PBEsol+SOC gives a substitutional phosphorus impurity at the tellurium site in NpTe (space group Pm-3m, #221) (1 out of 16) a density of states within about 0.4 eV of the Fermi level of 2.491 states/eV per atom, a net spin moment of the cell of 68.72 μB, a largest spin moment on one atom of 3.907 μB and a largest orbital moment on one atom, in size of 3.305 μB.
r2SCAN predicts that a RhCr8(101) slab (space group I4/mmm, #139) (slab thickness = 5.4 Å) has a surface energy of 3.33 J/m2.
HISS gives Fe substituting for Co in Ta9Co2S6 (space group P-62m) (1 in 4) a density of states within about 0.4 eV of the Fermi level of 0.339 states/eV per atom.
r2SCAN+rVV10 predicts that an In3Y6O2(101) slab (space group I4/mmm, #139) (slab thickness = 9.1 Å) has a theoretical band gap of 0.00 eV.
When Fe3Al (phase not stated) is measured, the ordered moment is 1.5 μB (for Fe, Fe A site, ordered alloy). When Fe3Al (D03, Fm-3m) is measured, the Young's modulus is 141 GPa (298 K). r2SCAN predicts that Fe3Al (space group Immm) (remark: doubtful: it relaxed to a cell whose proportions differ from the given one's by over 8%) has a density of states within about 0.4 eV of the Fermi level of 0.570 states/eV per atom, a spin polarisation near the Fermi level of -39.90 %, a shear modulus (Hill average) of 45.82 GPa, a Young's modulus (Hill average) of 125.5 GPa, a largest spin moment on one atom of 2.653 μB and a Poisson's ratio (Hill average) of 0.370.
PBEsol gives SnZnCs2Se4 (space group I-42m, #121) a mean electron effective mass of 0.50 m_e.
r2SCAN+rVV10 predicts that a neutral barium-site vacancy in AgYBaS2Se (space group Cmcm, #63) (36-atom cell, chemical potentials of the pure elements) has a formation energy of 6.88 eV.
HSE12 predicts that AlNiLa3S7 (space group P63, #173) (remark: not the ground state) has a theoretical widest gap near the Fermi level of 3.323 eV, a theoretical gap between filled and empty levels of 3.323 eV and a largest spin moment on one atom of 1.617 μB.